Simulation summary

1. cubic Sc2O3 in Ia-3, Zr on Sc's site, charge +1, on the Sc site with 6 O at 2.08 to 2.16 Å, atom: Sc with 6 O at 2.08 to 2.16 Å, 3.3 Å from the defect: r2SCAN ΔSCF (remark: such values missed their lab check, which had only other elements) Sc 2p BE shift referenced to the same crystallographic site in the pristine host 0.30 eV, Sc 2p core-level binding energy shift relative to the average over Sc sites in the perfect crystal 0.38 eV, initial-state term of ΔE_B(Sc 2p) (defective minus perfect crystal, same site) 0.30 eV, final-state contribution to the Sc 2p core-level shift relative to the same site in the perfect crystal 0.00 eV